First-principles data

Formula, Space group, Method, Main component V_zz of the EFG tensor at Ag [×10²¹ V/m²], Electric field gradient asymmetry η at the silver nucleus, Main component V_zz of the EFG tensor at Sr [×10²¹ V/m²], Electric field gradient asymmetry η at the strontium nucleus, Sr quadrupolar coupling constant C_Q (absolute value) [MHz], Highest nuclear quadrupole resonance frequency of strontium [MHz]
rhombohedral SrAgTeI, R-3m, r²SCAN+rVV10, -0.32, 0.00, 0.48, 0.00, 3.52, 0.587